formula & symmetry & functional & result \\
\hline
CoIr & C2/m & r2SCAN & electrons per atom (filled shells, Co 3d) 7.6; band centre from the Fermi level (filled shells, Co 3d) -2.74 eV; electrons per atom (filled shells, Ir 5d) 8.0; band centre from the Fermi level (filled shells, Ir 5d) -3.64 eV \\
Mg$_{2}$Ni$_{5}$GaB$_{2}$ & P4/mbm & r2SCAN & electrons per atom (filled shells, B 2p) 2.9; band centre from the Fermi level (filled shells, B 2p) -4.67 eV \\
YGaBr & P$\bar{3}$m1 & r2SCAN+rVV10 & electrons per atom (filled shells, Y 4d) 1.9; band centre from the Fermi level (filled shells, Y 4d) -3.11 eV; electrons per atom (filled shells, Ga 4s) 1.0; band centre from the Fermi level (filled shells, Ga 4s) -7.19 eV; electrons per atom (filled shells, Ga 4p) 2.4; band centre from the Fermi level (filled shells, Ga 4p) -2.99 eV \\
Zr$_{4}$SiSb$_{7}$ & Pm & r2SCAN & electrons per atom (filled shells, Zr 4d) 3.2; band centre from the Fermi level (filled shells, Zr 4d) -2.36 eV; electrons per atom (filled shells, Si 3p) 2.8; band centre from the Fermi level (filled shells, Si 3p) -3.28 eV; electrons per atom (filled shells, Sb 5s) 1.6; band centre from the Fermi level (filled shells, Sb 5s) -9.62 eV \\
BaIr$_{6}$Ga$_{12}$ & R$\bar{3}$m & r2SCAN & electrons per atom (filled shells, Ba 5p) 5.9; band centre from the Fermi level (filled shells, Ba 5p) -13.87 eV; electrons per atom (filled shells, Ir 5d) 8.1; band centre from the Fermi level (filled shells, Ir 5d) -2.68 eV; electrons per atom (filled shells, Ga 4s) 1.1; band centre from the Fermi level (filled shells, Ga 4s) -6.67 eV \\
Ni$_{5}$RuZn$_{6}$ & Cmmm & r2SCAN & electrons per atom (filled shells, Ni 3d) 9.1; band centre from the Fermi level (filled shells, Ni 3d) -1.73 eV; electrons per atom (filled shells, Ru 4d) 8.0; band centre from the Fermi level (filled shells, Ru 4d) -2.07 eV; electrons per atom (filled shells, Zn 3d) 10; band centre from the Fermi level (filled shells, Zn 3d) -7.31 eV \\
MnAl(HPO$_{4}$)$_{2}$(OH)·6H$_{2}$O & P$\bar{1}$ & r2SCAN+U+rVV10 & electrons per atom (filled shells, P 3p) 1.1; band centre from the valence band top (filled shells, P 3p) -6.53 eV; electrons per atom (filled shells, O 2p) 5.1; band centre from the valence band top (filled shells, O 2p) -4.53 eV \\
Pb$_{2}$SiO$_{4}$ & C2/c & r2SCAN & electrons per atom (filled shells, Pb 6s) 1.8; band centre from the valence band top (filled shells, Pb 6s) -5.71 eV; electrons per atom (filled shells, Pb 6p) 1.1; band centre from the valence band top (filled shells, Pb 6p) -2.90 eV; electrons per atom (filled shells, Si 3p) 0.9; band centre from the valence band top (filled shells, Si 3p) -5.11 eV \\
EuCsAsS3 & P21/c, #14 & r2SCAN+rVV10 & electrons per atom (filled shells, Cs 5p) 6.0; band centre from the valence band top (filled shells, Cs 5p) -9.83 eV; electrons per atom (filled shells, Eu 5d) 1.3; electrons per atom (filled shells, Eu 4f) 6.9; band centre from the valence band top (filled shells, Eu 4f) -0.11 eV; electrons per atom (filled shells, As 4s) 1.7 \\
Ru$_{2}$TaIn & P4/mmm & r2SCAN & electrons per atom (filled shells, In 5p) 2.1; band centre from the Fermi level (filled shells, In 5p) -4.35 eV \\
PbPtBr$_{6}$ & C2/c & r2SCAN+rVV10 & electrons per atom (filled shells, Pb 6s) 2.0; band centre from the valence band top (filled shells, Pb 6s) -6.56 eV; electrons per atom (filled shells, Pb 6p) 1.3; electrons per atom (filled shells, Pt 5d) 8.3; band centre from the valence band top (filled shells, Pt 5d) -3.37 eV; electrons per atom (filled shells, Br 4p) 5.3 \\
La2PtO4 & Cmce & r2SCAN & electrons per atom (filled shells, O 2p) 4.8; band centre from the valence band top (filled shells, O 2p) -2.78 eV \\
TiCrRuAl & F-43m & r2SCAN & electrons per atom (filled shells, Ti 3d) 2.9; band centre from the valence band top (filled shells, Ti 3d) -2.26 eV; electrons per atom (filled shells, Cr 3d) 5.0; band centre from the valence band top (filled shells, Cr 3d) -2.53 eV; electrons per atom (filled shells, Ru 4d) 7.5; band centre from the valence band top (filled shells, Ru 4d) -2.73 eV \\
C$_{13}$H$_{19}$NO$_{4}$S & P2$_{1}$ & r2SCAN+rVV10 & electrons per atom (filled shells, N 2p) 3.5; band centre from the valence band top (filled shells, N 2p) -4.45 eV; electrons per atom (filled shells, S 3p) 1.5; band centre from the valence band top (filled shells, S 3p) -6.96 eV \\
Ce$_{2}$Fe$_{12}$P$_{7}$ & P$\bar{6}$ & r2SCAN & electrons per atom (filled shells, Ce 5d) 2.8; band centre from the Fermi level (filled shells, Ce 5d) -3.25 eV; electrons per atom (filled shells, Ce 4f) 1.1; band centre from the Fermi level (filled shells, Ce 4f) -0.88 eV; electrons per atom (filled shells, Fe 3d) 6.9; band centre from the Fermi level (filled shells, Fe 3d) -2.21 eV \\
La$_{3}$AuIn$_{3}$Ge$_{2}$ & P$\bar{6}$2m & r2SCAN & electrons per atom (filled shells, Ge 4p) 2.8; band centre from the Fermi level (filled shells, Ge 4p) -2.44 eV \\
Cs$_{2}$PbF$_{8}$ & C2/m & r2SCAN & electrons per atom (filled shells, F 2p) 5.4; band centre from the valence band top (filled shells, F 2p) -1.25 eV \\
Sc$_{3}$Cu$_{2}$In & P4/mmm & r2SCAN & electrons per atom (filled shells, Sc 3d) 1.9; band centre from the Fermi level (filled shells, Sc 3d) -1.86 eV; electrons per atom (filled shells, Cu 3d) 9.7; band centre from the Fermi level (filled shells, Cu 3d) -3.37 eV; electrons per atom (filled shells, In 5s) 1.2; band centre from the Fermi level (filled shells, In 5s) -5.98 eV \\
La2ZnIn2 & C2/m & r2SCAN & electrons per atom (filled shells, In 5s) 1.2; band centre from the Fermi level (filled shells, In 5s) -5.38 eV; electrons per atom (filled shells, In 5p) 2.4; band centre from the Fermi level (filled shells, In 5p) -1.55 eV \\
Sc$_{8}$RuGa$_{2}$ & C2/m & r2SCAN & electrons per atom (filled shells, Ga 4p) 2.9; band centre from the Fermi level (filled shells, Ga 4p) -2.09 eV \\
Ca2AgZn3Ge4 & P-4m2 & r2SCAN & electrons per atom (filled shells, Ge 4p) 3.7; band centre from the Fermi level (filled shells, Ge 4p) -2.92 eV \\
Sc$_{5}$MgIn$_{4}$ & Pmmm & r2SCAN & electrons per atom (filled shells, Sc 3d) 1.9; band centre from the Fermi level (filled shells, Sc 3d) -1.27 eV; electrons per atom (filled shells, In 5s) 1.2; band centre from the Fermi level (filled shells, In 5s) -5.84 eV; electrons per atom (filled shells, In 5p) 2.5; band centre from the Fermi level (filled shells, In 5p) -2.42 eV \\
MgSi$_{2}$B$_{12}$ & Pnma & r2SCAN & electrons per atom (filled shells, Si 3p) 2.6; band centre from the valence band top (filled shells, Si 3p) -2.69 eV; electrons per atom (filled shells, B 2p) 2.5; band centre from the valence band top (filled shells, B 2p) -4.78 eV \\
BaPt2O4 & I41/a & r2SCAN & electrons per atom (filled shells, Ba 5p) 5.9; band centre from the Fermi level (filled shells, Ba 5p) -11.60 eV; electrons per atom (filled shells, Pt 5d) 8.0; band centre from the Fermi level (filled shells, Pt 5d) -3.15 eV; electrons per atom (filled shells, O 2p) 5.0; band centre from the Fermi level (filled shells, O 2p) -4.00 eV \\